NbW5V2 (I4/mmm) | HSE | average volume per atom: 15.3 Å³/atom